Simulation summary

Crystal & Space group & Case & Method & Remark & Result \\
\hline
a regular Si-O bond near the interface of amorphous HfO2 on amorphous SiO2 & - & 1.3 Å into the amorphous SiO2 from interface 1, total charge 0, reaction: among the atoms of Si-O + HCl, a step that breaks Cl-H and forms O-H and Si-Cl & HSE & one path at one site in one model; not checked against measurements & initial-state energy relative to the isolated neutral site and gas-phase HCl 0.77 eV; energy of the final state with respect to the neutral site plus free HCl 3.23 eV \\
diamond-cubic germanium & Fd$\bar{3}$m, No. 227 & defect pair of Si on a lattice site and Ga on a lattice site (SiGe–GaGe), at the measured lattice, charge -1, C3v symmetry, local vibrational mode: the 2nd highest of 2, 2-fold degenerate & RPBE & - & vibrational wavenumber in the harmonic approximation using a cell with 64 sites and a single k point 388 1/cm \\
individual Ta atom on the (100) surface of Ir & - & - & transition-state theory on r2SCAN+rVV10 & this method missed its lab check on barriers & surface-diffusion hop rate per path, lowest-barrier direction, 25 °C 2.7e-15 s⁻¹; surface-diffusion hop rate per path, lowest-barrier direction, 100 °C 7e-10 s⁻¹; surface-diffusion hop rate per path, lowest-barrier direction, 250 °C 0.0010 s⁻¹; surface-diffusion hop rate per path, lowest-barrier direction, 400 °C 2.7 s⁻¹ \\
bond-breaking step that turns adsorbed SiClI$_{3}$ into adsorbed SiClI$_{2}$ plus iodine adatom on Co/Si-terminated CoSi$_{2}$(110) & - & - & rev-vdW-DF2 & not checked against measurements & energy change of the surface reaction, each species adsorbed on its own -1.50 eV \\
a-Ga-Zn-O (cation ratio Ga:Zn = 5:1) & - & O atom (bonded to 4 Ga; 2.74 Å from the defect) at an O vacancy with one H 3.9 Å away (charge +1; as H on metal; the missing O was bonded to 3 Ga; the metals nearest to the vacant site are Ga at 1.8 Å, Ga at 2.1 Å, Ga at 2.4 Å, Ga at 2.9 Å and Ga at 3.2 Å) & LAK on r2SCAN geometries & such values missed their lab check; a learned potential made the glass & ¹⁷O QCC (C_Q) -2.39 MHz \\
initially clean Al(111) surface with F at a coverage of 29.0 × 10¹⁴ cm⁻² & - & recoil ejection of Al from the surface, kick along the outward normal to the Al atom, which has 6 Al-F and 3 Al-Al bonds to the surface and lies 0.98 Å below the highest atom, 0.83 nm² cell at 0 K, one trajectory after a recoil of 22.91 eV & r2SCAN molecular dynamics & - & height of the Al atom above its initial position at 4.28 fs 0.54 Å; height of the Al atom above its initial position at 8.94 fs 1.07 Å; height of the Al atom above its initial position at 13.04 fs 1.52 Å; height of the Al atom above its initial position at 18.05 fs 2.06 Å; height of the Al atom above its initial position at 22.48 fs 2.51 Å; height of the Al atom above its initial position at 28.44 fs 3.04 Å \\
amorphous 2:1:3 indium-gallium-zinc oxide & - & O atom (bonded to 1 In and 3 Zn; 3.65 Å from the defect) at interstitial H (charge -1; as H on metal; nearest metals Zn at 1.7 Å, In at 1.8 Å, Zn at 2.7 Å, Zn at 2.8 Å and Zn at 3.0 Å) & HSE06 on r2SCAN geometries & such values missed their lab check; a learned potential made the glass; usually not the lowest form at this charge; includes a lasting rearrangement of the glass & ¹⁷O QCC (C_Q) 1.69 MHz \\
interstitial O near the interface of SiO2 on the polar faces of GaN & - & 0.2 Å into the GaN from interface 1, the Ga face, (0001), of GaN against SiO2, bonded to 2 Ga + 1 N at charge +2, bonded to 3 Ga at charge -2 & TASK & one site in one model; one charge is only metastable; the same calculation in HSE06 missed its lab check & energy of the +2/+1 transition level relative to the valence-band edge of GaN -0.67 eV; energy of the +1/0 transition level relative to the valence-band edge of GaN -0.28 eV \\
Pd at the Mo(110)/β-Si$_{3}$N$_{4}$(0001) coincidence interface & - & solute coverage 1 atom per 1.05 nm², 15:2 coincidence cell, 19.5° rotation, Si$_{3}$N$_{4}$ strained 3.6% and 1.5% & GGA-PBEsol & the same calculation in r2SCAN missed its lab check; an idealized interface, with no sites tried inside the Si3N4; the fracture surfaces are metastable; the parted face has a broken bond, near which the guest sits; includes a transfer of charge that parted faces wouldn't have & Δ(2γ_int) per solute atom in the Rice-Wang model, solute on the Si$_{3}$N$_{4}$ fracture surface (negative = embrittling) 0.33 eV \\
ZrO$_{2}$ (monoclinic, P21/c) with an Se anion-site fraction of 3.12% & - & Zr$_{32}$O$_{62}$Se$_{2}$ supercell, cell shape and volume relaxed to zero stress & r²SCAN & - & mean static dielectric constant at fixed strain 22.3; lowest eigenvalue of the clamped static dielectric tensor 18.2; intermediate principal static dielectric constant at constant strain 22.9; maximum principal static dielectric constant, strain-clamped 26.0 \\
bare Si0.5Ge0.5(100), with buckled dimers (p(2×2)) & - & etch step COF2(g) → COF (on 1 Ge and 1 Si) + F (on 1 Si) (COF2 breaking its C-F bond), 1.22 nm² cell & r2SCAN+rVV10 & one random arrangement of the alloy & Δμ$_{⊥}$ per cell (initial surface → adsorbed products, outward positive) -0.02 e Å \\
amorphous In-Ga-Zn oxide (In:Ga:Zn = 2:1:2) & - & O atom (neighbours In at 2.08 Å (which has 4 O), Ga at 2.10 Å (4 O), Ga at 2.15 Å (5 O), In at 2.24 Å (6 O); 2.33 Å from the defect) at an O vacancy with one H 3.6 Å away (charge 0; as H on metal; the missing O was bonded to 1 In, 1 Ga and 1 Zn; the metals nearest to the vacant site are In at 1.9 Å, In at 2.0 Å, In at 2.1 Å, In at 3.3 Å and In at 3.8 Å) & HSE06 on r2SCAN geometries & not checked against measurements; a learned potential made the glass; this form is never the stable one in HSE06 & ¹⁷O Fermi contact term -28.7 MHz; ¹⁷O hyperfine coupling A$_{xx}$ (smallest-magnitude principal value) -15.8 MHz; ¹⁷O HFC tensor principal value of intermediate magnitude -16.0 MHz; principal value of A(¹⁷O) with the largest magnitude -54.3 MHz \\
H_i in the interfacial region of Al$_{2}$O$_{3}$ on Si(001) & - & 0.8 Å into the Si from interface 1, the upper (001) face of Si against Al2O3, bonded to 1 O at charge +1, bonded to 1 Si at charge -1 & TASK & one site in one model; a metastable level in HSE06; its rebonding leaves an atom further out short of a bond; the same calculation in HSE06 missed its lab check & E(0/-1) − E$_{V}$, with E$_{V}$ of Si 0.61 eV \\
outward diffusion of S at the Al-terminated γ-TiAl(110) surface & - & indices of the four-atom cell, 1.5 S atoms/nm², from its most stable site up to 2.15 Å deep to that on the surface & r2SCAN+rVV10 on rescaled rev-vdW-DF2 geometries & not checked against measurements; the slab may have a lower magnetic state; metastable, as a structure with a displaced host atom lies lower; the saddle leads to a state with a displaced host atom & overall ΔE‡ (no ZPE correction) 0.99 eV \\
BN (boron nitride) & F$\bar{4}$3m, No. 216 & defect pair of a vacancy on the B sublattice and an O substitutional on N (VB–ON), charge -1, spin 1/2, about Cs symmetry, nucleus: B with 4 N at 1.47 to 1.59 Å, 3.06 Å from the atom with the most spin, mean of 2 alike & DD-PBE0 on HSE06 geometries & - & a$_{iso}$(¹¹B) -3.63 MHz; b(¹¹B) (A∥ = a + 2b) 0.74 MHz; ¹¹B nuclear quadrupole coupling eQV_zz/h -1.30 MHz; integrated spin magnetization in the atom's Voronoi volume -0.002 electrons \\
elementary step N$_{2}$O* → NO* + N* on Ru(0001) precovered with 1.9 cyclopentadienyl groups per nm² & - & 1.59 nm² surface supercell & rev-vdW-DF2 & not checked against measurements & energy change of the surface reaction, each species adsorbed on its own -2.02 eV \\
Ti_Si defect near the polar-face SiO$_{2}$/4H-SiC interface & - & 1.3 Å into the amorphous SiO2 from interface 2, the C face, (000-1), of 4H-SiC against SiO2, at a site bonded to 1 C + 3 O & HSE & one site in one model & total spin magnetisation in charge state -1 1 μ_B; nearest-neighbor distance of the Ti atom, to O, charge state -1 1.818 Å; IAO charge of the Ti atom, charge state -1 1.28 e; largest Hirshfeld-projected spin on any one atom, an Ti atom, charge state -1 0.75 μ_B \\
4H-silicon carbide & - & defect pair of a native C interstitial and a vanadium substitutional on Si, 4H polytype, charge +1, spin 1, on the quasi-cubic site of Si, about C3v symmetry, nucleus: C with 1 C at 1.32 Å and 3 Si at 1.92 Å, 3.07 Å from the atom with the most spin & HSE & the ground state is unsure & ¹³C Fermi contact term a -4.09 MHz; ¹³C anisotropic hyperfine parameter b (A∥ = a + 2b) -1.95 MHz; integrated spin magnetization in the atom's Voronoi volume 0.093 electrons; p-orbital spin population in the atom's PAW sphere 0.043 electrons \\
product adduct in the gas-phase ligand-exchange reaction of TaH$_{3}$I$_{2}$ with AlH$_{3}$ to give TaH$_{4}$I and AlH$_{2}$I & - & spin singlet & ωB97X-D3(BJ) & - & H-Al Mayer bond order (extra bond between the reactants) 0.53; Σq_Hirshfeld (atoms of reactant 1) -0.11 e \\
Si$_{4}$O$_{5}$N$_{2}$/Si(001) & - & N atom (bonded to 3 Si at 1.71 to 1.73 Å; 3.4 Å from the defect's centre; 1.9 Å into the amorphous Si4O5N2 from the interface) at an N dangling bond (backed by two Si) with added F (charge 0; 5.0 Å into the amorphous Si4O5N2 from the interface) in a stack & r2SCAN ΔSCF on HSE06 geometries & atoms' shifts narrowly missed their lab check; one small model of the interface & N 1s BE shift vs. the same atom without the defect 0.21 eV \\
a-In-Ga-O (cation ratio In:Ga = 2:1) & - & In atom (with a share of the trapped electrons; neighbours O at 2.12, 2.19, 2.26, 2.45 and 2.65 Å; nearest metal Ga at 2.79 Å; 1.64 Å from the defect) at an O vacancy (charge 0; the missing O was bonded to 2 In and 1 Ga; nearest metals In at 1.6 Å, Ga at 1.7 Å, In at 2.6 Å, In at 3.3 Å and In at 3.6 Å) & r2SCAN ΔSCF & not checked against measurements; a learned potential made the glass & In 3d core-level shift (CLS) from the mean In binding energy in the pristine film -0.03 eV \\
SiO$_{2}$(101) (α-cristobalite, 4.9 single silanols/nm²) & - & band of the symmetric C-H stretch of CH3 bonded to C (one mode per cell) at the reacting site after the step Hf-O-H* + ZnEt2 → Hf-O-ZnEt* + C2H6 (earlier: HfCl4 binds at O-H and loses Cl as HCl, then H2O replaces the grafted group's Cl with OH, releasing HCl (three times)), 1.6 nm² supercell & GGA-PBEsol & such values missed their lab check in r2SCAN+rVV10; another conformer than in r2SCAN+rVV10; the product may have lower forms & vibrational frequency in the harmonic approximation 2935 1/cm \\
alpha-gallium nitride & - & defect pair of a Mn substitutional on Ga and a B substitutional on Ga (MnGa–BGa), charge -1, C1 symmetry, local vibrational mode: the highest of 7, mainly a stretch of N-B & RPBE at r2SCAN's lattice & - & vibrational frequency in the harmonic approximation 815 1/cm \\
tetragonal MoSi$_{2}$(112) slab with one atom of its terminating Si plane replaced by Sc & - & - & rev-vdW-DF2 & - & height of Sc relative to the top atomic plane of the clean surface 0.36 Å; off-center displacement of Sc 0.42 Å; d$_{min}$(Sc–Mo) 2.67 Å; d$_{min}$(Sc–Si) 2.76 Å; Bader charge on Sc 1.29 e; maximum displacement of the host atoms 0.18 Å \\
bare, unpassivated (001) surface of the C54 polymorph of TiSi$_{2}$ & - & C atom (in C9H24N3Ti; bonded to 3 H and N; C-N 1.47 Å; one of 2 alike) of reacted Ti(NEtMe)4 (split into C9H24N3Ti (on Si and Ti) and C3H8N (on Ti)), surface coverage 0.64 nm⁻² & PBEsol ΔSCF on r2SCAN+rVV10 geometries & not checked against measurements; the thin slab distorts; the surface is metastable, as it has a lower form; other products may be lower & core-level C 1s binding-energy shift (relative to C bonded to 3 H and N in gaseous Ti(NEtMe)4, a mean over 4 such atoms, after adding the adsorbate-free surface's work function) -1.47 eV \\
OH/H-terminated Si(100)-(2×1) (one of each per dimer, all OH on the same side of the dimer row) & - & C atom (in C10H10Ni; bonded to H and 2 C, and to Si of the surface; one of 2 alike) of reacted NiCp2 (inserted into a surface Si-Si bond), surface coverage 0.85 nm⁻² & r2SCAN on r2SCAN+rVV10 geometries & the surface is metastable, as it has a lower form; other products may be lower & initial-state Bader charge of C (no core hole) -0.63 e; Bader charge on core-ionised C, counting the hole's positive charge -1.32 e; Bader electrons gained by the adsorbate upon core-hole creation (overestimates the charge transfer) 0.33; max–min spread in initial-state C 1s chemical shifts among like atoms 0.08 eV \\
Mo (molybdenum) & Im$\bar{3}$m, No. 229 & free-standing 4.91 nm thick (110) film, 22-atomic-layer film with current flowing along [001] at 300 K & PBEsol + non-self-consistent spin-orbit coupling on rescaled r2SCAN geometries & not checked against measurements & width-normalized ballistic conductance at ΔE$_{F}$ = -0.2 eV 77.1 G₀/nm; width-normalized ballistic conductance at ΔE$_{F}$ = -0.1 eV 77.2 G₀/nm; width-normalized ballistic conductance at ΔE$_{F}$ = +0.1 eV 82.6 G₀/nm; width-normalized ballistic conductance at ΔE$_{F}$ = +0.2 eV 90.5 G₀/nm \\
wurtzite AlN & P63mc & Ru on Al's site, charge -1, spin 1, about C3v symmetry, nucleus: Ru with 4 N at 2.11 to 2.13 Å, part of the defect and with the most spin & r2SCAN on HSE06 geometries & not checked against measurements; the ground state is unsure & ¹⁰¹Ru quadrupole coupling constant C$_{Q}$ 185 MHz \\
tetragonal ZrO$_{2}$ (P42/nmc) & - & ε$_{xx}$ = ε$_{yy}$ = -3% referred to the polar phase's (011) plane, this phase's own lowest-energy orientation & HSE06 on r2SCAN+rVV10 geometries & not checked against measurements & highest occupied level relative to that of the polar Pca2_1 film, aligned at the anions -0.23 eV; E$_{CBM}$ − E$_{CBM}$(polar Pca21 film), aligned at the anions -0.12 eV \\
ZrC & Fm-3m & in tension along [100], other stresses relaxed & r²SCAN & - & lowest phonon frequency at 5% tensile strain (small-supercell wavevectors, translational modes excluded, negative if imaginary) 4.18 THz; lowest phonon frequency at 7.5% tensile strain (small-supercell wavevectors, translational modes excluded, negative if imaginary) 2.26 THz \\
Ge-Si bond breaking by H2O, with assistance from NH$_{3}$, in the water-solvated GeH$_{2}$(SiH$_{3}$)-SiH$_{3}$ cluster model of SiGe & - & direct reaction in 1 M etchant without forming an adduct, 3 extra explicit solvent waters & PBE0-D3(BJ)/SMD//B3LYP-D4 & this method missed its lab check; the change with temperature is unreliable; ωB97M-V's barriers for Ge and SiGe are far above those from measured etch rates & lg(k/s⁻¹) per bond from Eyring theory at 80 °C and c(etchant) = 1 mol/L -10.8 \\
dissociation of adsorbed O$_{3}$ into adsorbed O$_{2}$ and O on CH$_{2}$CHCH$_{2}$-precovered Rh(211) (2.8 CH$_{2}$CHCH$_{2}$ per nm²) & - & 1.07 nm² surface supercell & rev-vdW-DF2 & not checked against measurements; an adsorbed state may be short-lived; it may split as it lands; the layer rearranges into a higher form than its reference, and a lower one may exist & energy change of the surface reaction, each species adsorbed on its own -2.52 eV \\